DFT results

With r²SCAN+rVV10, we obtain for Ti₃V₃Mo₂WCo₃ (space group #44) a formation energy of -0.14 eV/atom.

With LDA, we obtain for Ca₃Y₂ScPt₆ (space group #5) (remark: doubtful: it includes the strain energy of another functional's geometry) a formation energy of -1.00 eV/atom.

With r²SCAN, we obtain for ZrTiRuN₃ (space group #149) a formation energy of -1.08 eV/atom.

With optB86b-vdW, we obtain for Au₅InSb (space group #123) a formation energy of -0.02 eV/atom.

Calculations on Cu2Pt (space group Fd-3m) with rMS-RPBEl yield a formation energy of -0.03 eV/atom.

With r²SCAN, we obtain for YSc2Au3 (space group P4/mmm) a formation energy of -0.89 eV/atom.

With MACE-MPA-0 (machine-learned potential), we obtain for K₃RbPd₂H₄ (space group #38) a formation energy of -0.27 eV/atom.

With optB86b-vdW, we obtain for LaC₈ (space group #191) a formation energy of -0.10 eV/atom.

With LDA, we obtain for LuMgTi4Co6 (space group I4/mmm) (remark: doubtful: it includes the strain energy of another functional's geometry) a formation energy of -0.37 eV/atom.

With r²SCAN+D3(BJ)-ATM+SOC, we obtain for KTlSSe (space group #24) (remark: doubtful: it includes the strain energy of another functional's geometry) a formation energy of -0.78 eV/atom.

Calculations on TaNb₂Ag₆In₃ (space group #65) with BEEF-vdW yield a formation energy of 0.23 eV/atom.

Calculations on Hf₂TaCu (space group #123) with optPBE-vdW yield a formation energy of -0.03 eV/atom.